Compound & Case & Theory & Remark & Change in ionization potential relative to the bare film (from the bulk VBM, averaged over both surfaces) [eV] \\
\hline
unsupported (112) nanosheet comprising 8 cationic layers of t-ZrO$_{2}$ (P42/nmc) & indexed on a 3.6 × 3.6 × 5.2 Å cell, with 3 × (O replaced by NH) on each face per 37 Å² cell & one-shot HSE06 on r2SCAN+rVV10 orbitals and geometries & not checked against measurements; sensitive to the arrangement of H & -0.68 \\
isolated slab with 12 metal-atom layers built from bulk ferroelectric Pca21 HfO$_{2}$ in the (011) orientation & polar axis c, with 1 × (OH⁻ added on the positive face and H⁺ added on the negative face) per 37 Å² cell & one-shot HSE06 on r2SCAN+rVV10 orbitals and geometries & not checked against measurements; sensitive to the arrangement of H & 0.13 \\
a free-standing (101) film of 8 cation layers cut from polar orthorhombic (Pca21) Hf0.5Zr0.5O2 & polar axis c, Hf and Zr in alternate planes, with 1 × (NH2⁻ added on the positive face and H⁺ added on the negative face) per 37 Å² cell & one-shot HSE06 on r2SCAN+rVV10 orbitals and geometries & not checked against measurements; sensitive to the arrangement of H & -0.36 \\